Simulation summary

Calculations on an intermediate complex in the ligand exchange TaF5 + BH3 → TaHF4 + BH2F in the gas phase (total spin 0, having both the existing and the new bonds) with PBE0-D3(BJ)//ωB97X-D3(BJ) (remark: not checked against measurements) yield a relative enthalpy at 298 K (vs. separated reactants) of -61.5 kJ mol⁻¹.
Calculations on an intermediate complex in the ligand exchange WO2Cl2 + BH3 → WH(O)2Cl + BH2Cl in the gas phase (singlet, whose only reacting bonds are the old W-Cl and the new W-H, off the path) with r2SCAN-D4//ωB97X-D3(BJ) (remark: not checked against measurements) yield a relative enthalpy at 298 K (vs. separated reactants) of -97.0 kJ mol⁻¹.